CrCu$_{2}$Se$_{4}$ in I$\bar{4}$2m, ultrathin sheet, 1 layer thick by r²SCAN -> conduction band minimum below the vacuum level 4.82 eV